Computed values

According to r2SCAN+rVV10, Ag2HgSiSe2S2 (Pmn2_1) has a mean atomic volume of 23.6 Å^3/atom.